DFT results

1. free pair of neutral rhenium and osmium atoms, different orbitals for different spins, lowest state found: scalar-relativistic r2SCAN expectation value of S² (0.45 Å apart) 3.76, expectation value of S² (0.5 Å apart) 0.76, expectation value of S² (0.6 Å apart) 0.75, expectation value of S² (0.7 Å apart) 3.76, expectation value of S² (0.8 Å apart) 3.76, expectation value of S² (0.9 Å apart) 3.76